* bare Mo(110) slab, reaction [C4H9O3P]H* + Hf(NMe2)4 → [C4H9O3P]Hf(NMe2)3* + HNMe2 (Hf(NMe2)4 = tetrakis(dimethylamido)hafnium) at a full inhibitor layer of butylphosphonic acid (bound by BuPO3H2 → PC4H10O3* + ½ H2; 5.9 per nm²), less one molecule per cell,, surface cell area 1.54 nm², p = 10 Pa: transition-state theory on r2SCAN+rVV10 (remark: not checked against measurements; a structure isn't fully relaxed; from a constrained structure, not a true saddle; the final products' energy is unknown; the reference layer relaxed to a lower form; with estimated vibrations) log10(r_net / s⁻¹) per site at 150 °C, competing reactions neglected -47.2, log10(r_net / s⁻¹) per site at 250 °C, competing reactions neglected -39.4, log10(r_net / s⁻¹) per site at 350 °C, competing reactions neglected -34.0
* amorphous Al2O3 with 7.2 OH per nm², reaction O-[C3H9Si]* + GaCl3 → O-GaCl2* + [C3H9Si]Cl at a full inhibitor layer of (dimethylamino)trimethylsilane (bound by SiMe3(NMe2) + H* → SiC3H9* + C2H7N; 2.7 per nm²), less one molecule per cell,, 1.11 nm² cell, gas at 10 Pa: transition-state theory on r2SCAN+rVV10 (remark: not checked against measurements; one patch of a glass that a learned potential made; the slab has a lower form; with estimated vibrations) log10(r_net / s⁻¹) per site at 150 °C, competing reactions neglected -11.6, log10(r_net / s⁻¹) per site at 250 °C, competing reactions neglected -6.9, log10(r_net / s⁻¹) per site at 350 °C, competing reactions neglected -3.7
* bare W(110) slab, reaction HfCpCl3 → Hf(C5H5)Cl2* + Cl* (HfCpCl3 = trichloro(cyclopentadienyl)hafnium) at a full inhibitor layer of aniline (bound by aniline → C6H6N* + ½ H2; 2.0 per nm²), less one molecule per cell,, surface cell area 1.48 nm², p = 10 Pa: transition-state theory on r2SCAN+rVV10 (remark: not checked against measurements; an upper limit; with estimated vibrations) log10(r_net / s⁻¹) per site at 150 °C, competing reactions neglected 4.1, log10(r_net / s⁻¹) per site at 250 °C, competing reactions neglected 4.1, log10(r_net / s⁻¹) per site at 350 °C, competing reactions neglected 4.1
* amorphous SiO2 with 4.1 OH per nm², reaction [C4H11O2Si]* + Ru(tmm)(CO)3 → [C4H11O2Si]Ru(tmm)(CO)2* + CO (Ru(tmm)(CO)3 = tricarbonyl(trimethylenemethane)ruthenium) at a full inhibitor layer of butyltrihydroxysilane (bound by Si(nBu)(OH)3 + H* → SiC4H11O2* + H2O; 2.8 per nm²), 1.45 nm² cell, gas at 10 Pa: transition-state theory on rev-vdW-DF2//r2SCAN+rVV10 (remark: not checked against measurements; an unconfirmed saddle; one patch of a glass that a learned potential made; the separated products may be too high; the slab has a lower form; with estimated vibrations) log10(r_net / s⁻¹) per site at 150 °C, competing reactions neglected -14.9, log10(r_net / s⁻¹) per site at 250 °C, competing reactions neglected -12.4, log10(r_net / s⁻¹) per site at 350 °C, competing reactions neglected -10.7
* bare Cu(111) slab, reaction Ru(EtCp)2 → Ru(EtCp)* + EtCp* (Ru(EtCp)2 = bis(ethylcyclopentadienyl)ruthenium) at a full inhibitor layer of hexanethiol (bound by HexSH → C6H13S* + ½ H2; 6.1 per nm²), less one molecule per cell,, surface cell area 1.48 nm², p = 10 Pa: transition-state theory on r2SCAN+rVV10 (remark: not checked against measurements; from a constrained structure, not a true saddle; the final products' energy is unknown; the inhibitors move aside, over an unknown barrier; with estimated vibrations) log10(r_net / s⁻¹) per site at 150 °C, competing reactions neglected -65.3, log10(r_net / s⁻¹) per site at 250 °C, competing reactions neglected -52.9, log10(r_net / s⁻¹) per site at 350 °C, competing reactions neglected -44.5
* bare Ru(0001) slab, reaction Ru(EtCp)2 → C14H17Ru* + H* (by C-H scission; Ru(EtCp)2 = bis(ethylcyclopentadienyl)ruthenium) at a full inhibitor layer of benzotriazole (bound by benzotriazole → C6H5N3*; 1.9 per nm²), surface cell area 1.57 nm², p = 10 Pa: transition-state theory on r2SCAN+rVV10 (remark: not checked against measurements; assumes that the H is carried off; with estimated vibrations) log10(r_net / s⁻¹) per site at 150 °C, competing reactions neglected 4.2, log10(r_net / s⁻¹) per site at 250 °C, competing reactions neglected 4.1, log10(r_net / s⁻¹) per site at 350 °C, competing reactions neglected 4.1
* amorphous Si2N2O substrate exposing 1.7 NH2, 3.4 OH and 3.4 NH sites per square nanometer, reaction N-H* + Si2H6 → N-SiH2(SiH3)* + H2, surface cell area 1.18 nm², p = 10 Pa: transition-state theory on HSE06-D3(BJ)//r2SCAN+rVV10 (remark: r2SCAN+rVV10 missed its lab check on sticking probabilities; its edge-sharing tetrahedra may be unusually reactive; one patch of a glass that a learned potential made; the slab has a lower form; with estimated vibrations) log10(r_net / s⁻¹) per site at 150 °C, competing reactions neglected -12.5, log10(r_net / s⁻¹) per site at 250 °C, competing reactions neglected -10.2, log10(r_net / s⁻¹) per site at 350 °C, competing reactions neglected -8.7, log10(r_net / s⁻¹) per site at 450 °C, competing reactions neglected -7.5
* amorphous Si3N4 with 4.3 NH2 and 4.3 NH per 100 Å² of surface, reaction [C4H10N]H* + RuO4 → [C4H10N]ORuO2(OH)* at a full inhibitor layer of butylamine (bound by BuNH2 → C4H11N*; 1.7 per nm²), less one molecule per cell,, surface cell area 1.16 nm², p = 10 Pa: transition-state theory on rev-vdW-DF2//r2SCAN+rVV10 (remark: not checked against measurements; a higher saddle may lie on the way; a lower path may exist; an unconfirmed saddle; its edge-sharing tetrahedra may be unusually reactive; one patch of a glass that a learned potential made; the adsorbed precursor is ionized, so this holds only at about one per cell; the slab has a lower form; with estimated vibrations) log10(r_net / s⁻¹) per site at 150 °C, competing reactions neglected -1.5, log10(r_net / s⁻¹) per site at 250 °C, competing reactions neglected -1.3, log10(r_net / s⁻¹) per site at 350 °C, competing reactions neglected -1.1
* clean TiN(100) surface, reaction MoO2Cl2 → MoO2Cl* + Cl* at a full inhibitor layer of bis(dimethylamino)dimethylsilane (bound by SiMe2(NMe2)2 → SiC4H12N* + C2H6N*; 1.1 per nm²), surface cell area 1.78 nm², p = 10 Pa: transition-state theory on optB88-vdW//r2SCAN+rVV10 (remark: not checked against measurements; from a constrained structure, not a true saddle; the product can fall back, so it assumes a further step that takes 1 s; with estimated vibrations) log10(r_net / s⁻¹) per site at 250 °C, competing reactions neglected 0.5, log10(r_net / s⁻¹) per site at 400 °C, competing reactions neglected 0.6, log10(r_net / s⁻¹) per site at 550 °C, competing reactions neglected 0.7
* disordered RuO2 layer on Ru(0001), with 3.8 OH per nm² (a model of ruthenium's native oxide), reaction BuPO3H2 → O2P(OH)Bu* + H* (by O-H scission; BuPO3H2 = butylphosphonic acid), 1.57 nm² cell, gas at 10 Pa: transition-state theory on rev-vdW-DF2//r2SCAN+rVV10 (remark: this method missed its lab check on sticking probabilities; a lower path may exist; a lower, reacted state exists; a structure isn't fully relaxed; its electronic state is in doubt; one patch of a glass that a learned potential made; the product can fall back, so it assumes a further step that takes 1 s) log10(r_net / s⁻¹) per site at 150 °C, competing reactions neglected -1.8, log10(r_net / s⁻¹) per site at 250 °C, competing reactions neglected -1.9, log10(r_net / s⁻¹) per site at 350 °C, competing reactions neglected -4.2, log10(r_net / s⁻¹) per site at 450 °C, competing reactions neglected -6.0
* a-HfO2 slab with 6.7 surface OH per nm², reaction Hf(NMe2)4 → HfC8H24N4(H)* (in which the surface's O-H bond parts, with what it took from the surface in brackets; Hf(NMe2)4 = tetrakis(dimethylamido)hafnium) at a full inhibitor layer of 3-hexyne (bound by hexyne + H* → C6H11*; 2.5 per nm²), surface cell area 1.19 nm², p = 10 Pa: transition-state theory on rev-vdW-DF2//r2SCAN+rVV10 (remark: not checked against measurements; a product has no bond to the surface, and might desorb; one patch of a glass that a learned potential made; the product can fall back, so it assumes a further step that takes 1 s; with estimated vibrations) log10(r_net / s⁻¹) per site at 150 °C, competing reactions neglected -20.0, log10(r_net / s⁻¹) per site at 250 °C, competing reactions neglected -20.1, log10(r_net / s⁻¹) per site at 350 °C, competing reactions neglected -20.2
* unpassivated, adsorbate-free p(2x2) Si(100) with asymmetric surface dimers, reaction SiH4 → SiH3* + H*, surface cell area 1.18 nm², p = 10 Pa: transition-state theory on r2SCAN+rVV10 (remark: this method missed its lab check on sticking probabilities; a lower path may exist) log10(r_net / s⁻¹) per site at 150 °C, competing reactions neglected 3.4, log10(r_net / s⁻¹) per site at 250 °C, competing reactions neglected 3.1, log10(r_net / s⁻¹) per site at 350 °C, competing reactions neglected 2.9, log10(r_net / s⁻¹) per site at 450 °C, competing reactions neglected 2.7